Calculations on the β-Al₁.₂₅Ga₀.₇₅O₃/β-AlIn₀.₅Ga₀.₅O₃ interface (substrate: β-AlIn₀.₂₅Ga₀.₇₅O₃(010)) with a dielectric-dependent hybrid + spin-orbit coupling yield a CBO (β-AlIn₀.₅Ga₀.₅O₃ relative to β-Al₁.₂₅Ga₀.₇₅O₃) of -1.313 eV, a calculated bandgap of β-Al₁.₂₅Ga₀.₇₅O₃ of 6.467 eV and a calculated bandgap of β-AlIn₀.₅Ga₀.₅O₃ of 5.172 eV.
With DFT (r2SCAN), we obtain for Si (111) with a ZrSi overlayer, with segregated Be an interface energy of 0.90 J/m2.
Calculations on Ag(111) on AlN(11−20) (wurtzite structure) with r2SCAN+rVV10 (remark: this method failed its lab check) yield a separation work of 1.18 J/m2, an adhesion energy Wad (capped at twice the metal's surface energy) of 1.18 J/m2 and a Young contact angle θY of 93 °.
Calculations on TiO₂ (101) (anatase type) with a Pb (001) overlayer with r2SCAN+rVV10 yield an interfacial distance of 2.46 Å.
With r2SCAN+rVV10, we obtain for monoclinic NbAs₂ (001)/hexagonal C (0001) an ideal work of separation (W_sep) of 0.88 J/m2, a minimum interfacial distance of 2.35 Å and a contact potential across the interface of -0.24 eV.
Calculations on I-42d AgInTe2(001) on P-4m2 HgCdTe2(001) [zincblende (100)] with r2SCAN+rVV10 (remark: not checked against measurements) yield a VBO (AgInTe₂ relative to HgCdTe₂) of 0.21 eV and a CBO (AgInTe₂ relative to HgCdTe₂) of 0.55 eV.
Calculations on a Pt₃Pb/Al₂O₃ stack with DFT (r2SCAN) (remark: a learned potential made the glass) yield an electrode work function (WF) after interface cleavage of 4.260 eV and an ideal work of separation with unrelaxed surfaces of 0.650 J/m2.
With r2SCAN+rVV10, we obtain for cubic MgPd (110)/cubic Mg₃P₂ (110) (remark: this method failed a lab check: work of separation) an ideal work of separation (W_sep) of 1.58 J/m2.